DFT results

Nb₂ZrHf₃N₆ in P6̄m2, no. 187 was studied in PBEsol, where its electronic DOS in a window of about ±0.4 eV centered on the Fermi energy equals 0.335 states/eV per atom.
Within r2SCAN, a neutral vacancy on the silver sublattice (V_Ag) (next to 6 Ag and 6 Cu) in Cu₂Ag₇ in R3̄, no. 148 (cell size N_atoms = 36) (remark: doubtful) is found to have an electronic DOS in a window of about ±0.4 eV centered on the Fermi energy of 0.247 states/eV per atom.
Within r2SCAN, a neutral native tantalum interstitial (Taᵢ) in PtTaTe₅ in P2₁/m, no. 11 (cell size N_atoms = 28) is found to have an electronic DOS in a window of about ±0.4 eV centered on the Fermi energy of 0.309 states/eV per atom.
Within HSE06, a neutral vacancy on the silicon sublattice (V_Si) (site 2 of 3) in Ti₂NbSi₃C₆ in P3m1, no. 156 (cell size N_atoms = 48) is found to have an electronic DOS in a window of about ±0.4 eV centered on the Fermi energy of 0.068 states/eV per atom.
Mo substituting for Ru in Ru2ZnO6 in P42/mnm (1 in 8) was studied in r2SCAN+SOC (remark: doubtful: the average over energy may be far from the value at the Fermi level itself, and can even change the other way), where its electronic DOS in a window of about ±0.4 eV centered on the Fermi energy equals 0.517 states/eV per atom.
Substitutional platinum on the gold site (Pt_Au) in SnAu₂Ca₅ in Fmmm, no. 69 (1 in every 8 substituted) was studied in r2SCAN+SOC, where its electronic DOS in a window of about ±0.4 eV centered on the Fermi energy equals 0.595 states/eV per atom.
A neutral Ag vacancy (4-fold site) in BaAg2Al2 in P4/nmm (30-atom cell) was studied in vdW-DF-C09, where its electronic DOS in a window of about ±0.4 eV centered on the Fermi energy equals 0.569 states/eV per atom.
Within r2SCAN, Al₂Pt₃Ca in P6/mmm, no. 191 is found to have an electronic DOS in a window of about ±0.4 eV centered on the Fermi energy of 0.274 states/eV per atom.
Substitutional manganese on the ruthenium site (Mn_Ru) (site 1 of 2) in Ru₃LaBa₄O₁₂ in C2/m, no. 12 (1 in every 6 substituted) was studied in HSE06, where its electronic DOS in a window of about ±0.4 eV centered on the Fermi energy equals 0.070 states/eV per atom, its spin polarization around the Fermi energy equals -99.20 %, its total spin magnetic moment of the cell equals 13 μB and its largest on-site spin moment equals 2.600 μB.
Substitutional manganese on the vanadium site (Mn_V) (site 2 of 3) in Ru₄V₃Sc in P4/mmm, no. 123 (1 in every 12 substituted) was studied in PBEsol, where its electronic DOS in a window of about ±0.4 eV centered on the Fermi energy equals 1.030 states/eV per atom, its spin polarization around the Fermi energy equals 3.53 %, its total spin magnetic moment of the cell equals 4.855 μB and its largest on-site spin moment equals 3.619 μB.
Within PBEsol, ZnSr₄ in Pm3̄m, no. 221 is found to have an electronic DOS in a window of about ±0.4 eV centered on the Fermi energy of 1.366 states/eV per atom.
Substitutional iodine on the bromine site (I_Br) (site 3 of 4) in Sc₇CBr₁₂ in R3, no. 146 (1 in every 24 substituted) was studied in r2SCAN, where its electronic DOS in a window of about ±0.4 eV centered on the Fermi energy equals 0.388 states/eV per atom.
GaPd₄La in Cmmm, no. 65 was studied in LDA, where its electronic DOS in a window of about ±0.4 eV centered on the Fermi energy equals 0.356 states/eV per atom.
Within LDA, substitutional yttrium on the palladium site (Y_Pd) in delta-Al₃Pd₂ in P3̄m1, no. 164 (1 in every 18 substituted) is found to have an electronic DOS in a window of about ±0.4 eV centered on the Fermi energy of 0.265 states/eV per atom.
Ga substituting for In in MnAu5In in P4/mmm (1 in 4) was studied in r2SCAN+rVV10, where its electronic DOS in a window of about ±0.4 eV centered on the Fermi energy equals 0.368 states/eV per atom, its spin polarization around the Fermi energy equals -17.14 %, its total spin magnetic moment of the cell equals 18.73 μB and its largest on-site spin moment equals 4.485 μB.
A neutral vacancy on the iridium sublattice (V_Ir) in Ir₂CaSrSi₂ in P4mm, no. 99 (cell size N_atoms = 24) was studied in r2SCAN+rVV10, where its electronic DOS in a window of about ±0.4 eV centered on the Fermi energy equals 0.477 states/eV per atom.
PdPt₃Sr₂Si₄ in P4̄m2, no. 115 was studied in PBEsol, where its electronic DOS in a window of about ±0.4 eV centered on the Fermi energy equals 0.463 states/eV per atom.
Within PBEsol, a neutral Al vacancy (site 4 of 5) in Pt3NiCuAl7 in Amm2 (24-atom cell) is found to have an electronic DOS in a window of about ±0.4 eV centered on the Fermi energy of 0.431 states/eV per atom.
Within vdW-DF-C09, PdLa in P2₁/m, no. 11 is found to have an electronic DOS in a window of about ±0.4 eV centered on the Fermi energy of 0.773 states/eV per atom.
Substitutional palladium on the platinum site (Pd_Pt) in Al₂PtIrMg₄ in P6̄m2, no. 187 (1 in every 4 substituted) was studied in r2SCAN, where its electronic DOS in a window of about ±0.4 eV centered on the Fermi energy equals 0.441 states/eV per atom.
In₄PdCa in Cmcm, no. 63 was studied in optPBE-vdW, where its electronic DOS in a window of about ±0.4 eV centered on the Fermi energy equals 0.379 states/eV per atom.
Substitutional scandium on the zirconium site (Sc_Zr) (site 2 of 2) in NbTi₂Zr₄N₇ in R3̄m, no. 166 (with 8.33% scandium) was studied in PBEsol, where its electronic DOS in a window of about ±0.4 eV centered on the Fermi energy equals 0.361 states/eV per atom.
A neutral native nitrogen interstitial (Nᵢ) in TiZr₅N₆ in P3̄m1, no. 164 (cell size N_atoms = 36) was studied in HSE06, where its electronic DOS in a window of about ±0.4 eV centered on the Fermi energy equals 0.263 states/eV per atom.
Ti₁₁Sb₅ in C2, no. 5 was studied in HSE12, where its electronic DOS in a window of about ±0.4 eV centered on the Fermi energy equals 0.535 states/eV per atom.
Ni₈Pt₃Fe in P2/m, no. 10 was studied in AM05, where its electronic DOS in a window of about ±0.4 eV centered on the Fermi energy equals 1.351 states/eV per atom, its spin polarization around the Fermi energy equals -48.89 % and its largest on-site spin moment equals 2.921 μB.
A neutral vacancy on the gallium sublattice (V_Ga) (11-fold site) in Ga₅ZnY in P4/mmm, no. 123 (cell size N_atoms = 28) was studied in PBEsol, where its electronic DOS in a window of about ±0.4 eV centered on the Fermi energy equals 0.357 states/eV per atom.
Substitutional nitrogen on the carbon site (N_C) (site 2 of 4) in TiTa₂C₃ in Pmmm, no. 47 (with 8.33% nitrogen) was studied in PBEsol, where its electronic DOS in a window of about ±0.4 eV centered on the Fermi energy equals 0.307 states/eV per atom.
Within HSE06, BaSbP₂ in C2/m, no. 12 is found to have an electronic DOS in a window of about ±0.4 eV centered on the Fermi energy of 0.035 states/eV per atom.
L12 AuAg3 in Pm-3m was studied in WC, where its electronic DOS in a window of about ±0.4 eV centered on the Fermi energy equals 0.276 states/eV per atom.
Substitutional antimony on the tantalum site (Sb_Ta) in MoTaS₄ in R3m, no. 160 (1 in every 4 substituted) was studied in HSE06+D3(BJ) (remark: doubtful), where its electronic DOS in a window of about ±0.4 eV centered on the Fermi energy equals 0.163 states/eV per atom.
Substitutional zinc on the nickel site (Zn_Ni) in In₂NiY in Cmcm, no. 63 (1 in every 8 substituted) was studied in r2SCAN, where its electronic DOS in a window of about ±0.4 eV centered on the Fermi energy equals 0.382 states/eV per atom.
Ni₂RhV in P4/mmm, no. 123 was studied in r2SCAN+rVV10, where its electronic DOS in a window of about ±0.4 eV centered on the Fermi energy equals 0.985 states/eV per atom.